First-principles data

SevenNet-0 (machine-learned potential) run on indium gallium arsenide (InGa5As6) (No. 146) finished: heat of formation = -0.3 eV atom⁻¹
PBE run on potassium lanthanum titanium oxide (KLaTi2O6) (No. 38) finished: heat of formation = -3.1 eV atom⁻¹
RPBE run on barium calcium hafnium oxide (BaCaHf2O6) (No. 6) (remark: doubtful: it includes the strain energy of another functional's geometry) finished: heat of formation = -3.2 eV atom⁻¹
MACE-MPA-0 (machine-learned potential) run on MoTeSe, sheet finished: heat of formation = -0.4 eV atom⁻¹
PBE run on cadmium sulfide (CdS) (No. 194) finished: heat of formation = -0.5 eV atom⁻¹ [expt.: CdS (P63mc): formation enthalpy = -144 kJ/mol (298 K)]
LDA run on Hf2SSe3 (P3m1) (remark: doubtful: it includes the strain energy of another functional's geometry) finished: heat of formation = -1.5 eV atom⁻¹
LDA run on intermetallic In2Ag3Sn2 (No. 12) finished: heat of formation = 0.1 eV atom⁻¹
PET-OMat-S (machine-learned potential) run on intermetallic WNi2Al (No. 225) finished: heat of formation = -0.2 eV atom⁻¹
PBE run on Au2BiSbSe4 (Cc) finished: heat of formation = -0.2 eV atom⁻¹
PBEsol run on SnGeSiO6 (No. 3) (remark: doubtful: it includes the strain energy of another functional's geometry) finished: heat of formation = -1.7 eV atom⁻¹
MS2 run on TaWRe (Amm2) (remark: doubtful: it includes the strain energy of another functional's geometry) finished: heat of formation = -0.1 eV atom⁻¹
PBE run on IrPdSi2 (Pmn21) finished: heat of formation = -0.6 eV atom⁻¹
PBE+D3 run on indium gold antimonide (InAu2Sb3) (No. 44) (remark: doubtful: it includes the strain energy of another functional's geometry) finished: heat of formation = 0.1 eV atom⁻¹
PBEsol run on intermetallic LiSc (No. 129), P4/nmm ordering, 17% unlike pairs finished: heat of formation = 0.1 eV atom⁻¹
PBEsol run on niobium molybdenum nitride (NbMoN2) (No. 164) finished: heat of formation = -0.9 eV atom⁻¹
PW91 run on lanthanum palladium bismuth antimonide (LaPdBiSb) (No. 129) finished: heat of formation = -0.9 eV atom⁻¹